clean β-Ga2O3(010) slab, N atom (bonded to 2 H and C, and to Ga of the surface; donating an H bond to O) of intact adsorbed aniline, adsorbate coverage of 0.73 per nm²
functional: HSE06 ΔSCF on r2SCAN+rVV10 geometries
remark: not checked against measurements; the surface is metastable, as it has a lower form
N 1s binding energy shift relative to N bonded to 2 H and C in gas-phase aniline: 0.96 eV